Simulation summary

r²SCAN gives the Σ9 (7 7 10)/(-1 -1 14)[1-10] asymmetric tilt grain boundary in bcc Ta (remark: may depend on the cell's size) a shortest Ta-Ta distance of 2.58 Å.